{"formula": "monoclinic HfO2", "case": "C on the O site adjacent to Sc on the Hf site, charge +1, spin 1, on the O site with 3 Hf at a mean 2.08 Å, about C1 symmetry, nucleus: Hf with 7 O at 2.03 to 2.32 Å, 3.16 Å from the atom with the most spin", "xc": "PBEsol on HSE06 geometries", "remark": "the ground state is unsure; the isotropic part lacks core polarization", "isotropic component of the ¹⁷⁷Hf hyperfine tensor [MHz]": 19.4, "axial part (A∥ − A_iso)/2 of the ¹⁷⁷Hf hyperfine tensor [MHz]": 1.32}
{"formula": "HfZrO4", "sg": "Pc", "case": "F on O's site next to N on O's site, polar orthorhombic phase, Hf and Zr in alternate (001) planes, charge -1, spin 1/2, on the O site with 1 Hf and 2 Zr at a mean 2.11 Å and the O site with 2 Hf and 2 Zr at a mean 2.19 Å, about C1 symmetry, nucleus: Hf with 7 O at 2.05 to 2.26 Å, 3.24 Å from the atom with the most spin", "xc": "r2SCAN on HSE06 geometries", "remark": "hardly checked against measurements for such a metal; the isotropic part lacks core polarization", "isotropic component of the ¹⁷⁷Hf hyperfine tensor [MHz]": -12.7, "axial part (A∥ − A_iso)/2 of the ¹⁷⁷Hf hyperfine tensor [MHz]": 2.50}
{"formula": "zircon-type HfSiO4", "case": "Bi on the Hf site, charge 0, spin 1/2, about D2d symmetry, nucleus: Hf with 8 O at 2.10 to 2.29 Å, 3.65 Å from the atom with the most spin, mean of 4 alike", "xc": "DD-PBE0 on HSE06 geometries", "remark": "the isotropic part lacks core polarization", "isotropic component of the ¹⁷⁷Hf hyperfine tensor [MHz]": -4.38, "axial part (A∥ − A_iso)/2 of the ¹⁷⁷Hf hyperfine tensor [MHz]": -0.16}